Simulation summary

the gas-phase reaction RuCp2 + Si(OH)(OSiH3)3 → RuCp(OH) + Si(OSiH3)3(cyclo[CHCHCHCHCH]) (second reactant: a molecular model of a lone silanol; surface modeled: silica) was studied in ωB97X-D3(BJ), where its r_Ru–O (new bond in product 1) equals 1.87 Å, its Mayer bond order (MBO) of the newly formed Ru–O bond in the first product equals 0.85, its Hirshfeld charge of Ru in the first product equals 0.35 e, its distance between the newly bonded Si and C atoms in the second product equals 1.87 Å, its Mayer bond order between the newly bonded Si and C atoms in the second product equals 0.98 and its Hirshfeld charge of the reaction-site Si atom in the second product equals 0.56 e.
A Ga atom (with a share of the trapped electrons; neighbours O at 1.84, 1.92 and 1.99 Å; nearest metal Ga at 2.52 Å; 3.95 Å from the defect) at interstitial H (charge -1; as a hydroxyl; nearest metals Ga at 2.4 Å, Ga at 2.5 Å, Ga at 2.6 Å, Ga at 2.8 Å and Zn at 3.0 Å) in amorphous Ga-Zn mixed oxide with a molar Ga-to-Zn ratio of 2:1 was studied in r²SCAN (remark: such values missed their lab check; a learned potential made the glass; metals trap two of the electrons; includes a lasting rearrangement of the glass), where its ⁷¹Ga C_Q equals -29.6 MHz and its electric field gradient asymmetry parameter equals 0.74.